crystal & system & functional & remark & result \\
\hline
ZrO₂ in the tetragonal P42/nmc phase with 12.5% tin substitution on the cation sublattice & zero stress, one Zr₂₈Sn₄O₆₄ special quasirandom structure (SQS) & LDA & not checked against measurements & tr(ε_∞)/3 5.50 \\
InGaZnO₄ in the amorphous phase & Ga atom (bonded to 4 O at 1.80 to 1.86 Å), defect-free quenched configuration #1 & r²SCAN with semicore states & such values missed their lab check; a learned potential made the glass & ⁷¹Ga quadrupole coupling C_Q (eQV_zz/h) 13.2 MHz \\
electron-attachment-induced fragmentation of vapor-phase FeCl(CO)₄ into Fe(CO)₄⁻ and neutral Cl & - & PBE0-D3(BJ)//ωB97X-D3(BJ) & not checked against measurements & thermodynamic threshold energy at 0 K 0.89 eV \\
NH₂- and NH-covered beta-phase Si₃N₄(0001) (6.0 and 6.0 per nm², respectively) & C atom (in C3H12HfN3; bonded to 2 H, N and C) of the adsorbed product of the step N-Hf(NH2)(NEtMe)2* + NH3 → N-Hf(NH2)2(NEtMe)* + HNEtMe (earlier: Hf(NEtMe)4 binds at N-H and loses NEtMe as HNEtMe, then NH3 replaces the grafted group's NEtMe with NH2, releasing HNEtMe), surface concentration Γ = 0.67 nm⁻² & r²SCAN+rVV10 & the product may have lower forms & carbon–hydrogen bond length 1.10 Å; carbon–nitrogen bond length 1.45 Å; d(C–C) 1.52 Å; perpendicular height above the outermost heavy atom of the adsorbate-free substrate 2.9 Å \\
hcp Ru(0001) roughened by a half-monolayer strip of its own atoms between two straight steps & steps about 14.1 Å apart, 76 Å² surface cell & PBEsol + Boltzmann transport & the same calculation in r2SCAN missed its lab check & fraction of drift momentum lost in surface scattering, 1 - p (0 if specular) 0.449; (ρ_film − ρ_0)·t/2 for a thick film with two identical surfaces, averaged over current directions 3.23 μΩ cm nm; product of film thickness and extra resistivity from each surface of a thick film, in the [112̄0] direction along the step edges 1.89 μΩ cm nm; per-surface coefficient of the 1/thickness term in thick-film resistivity along [11̄00], across the steps 4.55 μΩ cm nm \\
short-circuited capacitor of tetragonal P4mm PbTiO₃(001) with TiN(001) electrodes & 16 cation planes thick, ending in TiO2 below and PbO above, rock-salt TiN strained to fit the film, abrupt single-domain model & r²SCAN+rVV10 & not checked against measurements & minimum principal strain of the electrode matched to the film (tensile positive) -8.1 %; algebraically larger principal strain of the electrode made commensurate with the film (compression negative) -8.1 % \\
CH₂NH₂* dissociation to CHNH₂* + H* at the (111) surface of copper & - & rev-vdW-DF2 & - & r(C···H) of the scissile bond in the transition structure 1.51 Å; magnitude of the imaginary vibrational wavenumber at the saddle point, slab kept rigid 788 1/cm; net Bader charge of the adsorbate at the transition state -0.11 e; ZPE difference between transition state and initial state -0.21 eV \\
MeSO3H adsorbed on W(110), with half a layer of O in threefold hollows (2×1) & molecularly adsorbed at 0.88 per nm² & vdW-DF2 & at best metastable, as a reacted form is lower in r2SCAN+rVV10 & shortest bond from adsorbate O to surface W 2.39 Å \\
clean GaN(0001)-(2×2) surface with Ga adatoms & neutral Be atom on Ga's site, cell cross-section 1.05 nm² parallel to the surface & r²SCAN+rVV10 & the polar slab has an unscreened field & mean length of the Be atom's bonds to the host (in an adatom's place) 2.27 Å; mean length of the Be atom's bonds to the host (in the top atomic layer (a threefold site)) 1.71 Å; average beryllium–host bond length (beryllium in the third atomic layer) 1.83 Å; mean length of the Be atom's bonds to the host (in the fifth atomic layer) 1.82 Å \\
bare CoSi2(111), ending in a Si-Co-Si trilayer & C atom (bonded to H and 2 C; one of 3 alike) of intact adsorbed pyridine, coverage 0.91 per nm² & RPBE ΔSCF on r²SCAN+rVV10 geometries & not checked against measurements & core-level C 1s binding-energy shift (relative to C bonded to H and 2 C in gaseous pyridine, 1.39 and 1.39 Å from its heavy neighbours, after adding the adsorbate-free surface's work function) -0.64 eV \\
adsorbed SiH₃SiH₂ on Ni/Si-terminated NiSi(111) & - & r²SCAN+rVV10//rev-vdW-DF2 & the same calculation in rev-vdW-DF2 missed its lab check & formation energy with SiH₄(g) and H₂(g) as reference states -1.07 eV \\
bare monoclinic ZrO2(-111) & ordered monolayer of the carboxylic acid C19H38O2 (R-COOH → RCOO* + H*, R = octadecyl, H* on a surface anion) & BEEF-vdW on rev-vdW-DF2 geometries & not checked against measurements; a small difference, which magnifies errors & ΔE_rxn per additional molecule for a coverage change from 2.25 to 4.51 nm⁻² (exothermic if negative) -1.9 eV \\